| crystal | symmetry | theory | share of antisites at 1000 K by a learned potential's cluster expansion, scaled to DFT [%] | temperature of full disorder by a learned potential's cluster expansion, scaled to DFT [K] | ordering energy by a learned potential's cluster expansion, scaled to DFT [meV per atom] | disordering temperature [K] |
|---|---|---|---|---|---|---|
| chalcopyrite CdSnAs2 | I-42d | PET-MAD scaled to r²SCAN+rVV10, in a cluster expansion on structures that the potential relaxed and DFT didn't | 0.1 | 1529 | 77 | 1506 |